tetragonal Ba₃Ti₂S₇ [No. 139], at 0.5 GPa by optPBE-vdW → V/N 24.4 Å³ per atom
tetragonal MoPt [No. 123] by r2SCAN → V/N 15.2 Å³ per atom
orthorhombic Si₄GeSn₃ [No. 38] by HSE06 → V/N 25.5 Å³ per atom
orthorhombic In₂AlBAs₄ [No. 38], +2.25% isotropic strain within the (001) plane by PBEsol → V/N 23.2 Å³ per atom
monoclinic Sr₂AgAuO₄ [No. 12] by PET-OMat-S (machine-learned potential) → V/N 16.2 Å³ per atom
KBaSF [P4/nmm] by LDA → V/N 23.6 Å³ per atom
4H-SnS₂ by r²SCAN+D3(BJ) → V/N 23.0 Å³ per atom
rhombohedral CdPb₃S₃Se [No. 160] by r²SCAN+rVV10+SOC → V/N 25.1 Å³ per atom